Formula & Functional & d(C_ads–W_surf), shortest [Å] & d(H_ads–W_surf), shortest [Å] & Maximum C–H bond distance in the adsorbate [Å] & Largest C-C bond length inside the adsorbate [Å] \\
\hline
CH3CHCH2 on W(110) & rev-vdW-DF2 & 2.18 & 2.01 & 1.17 & 1.53 \\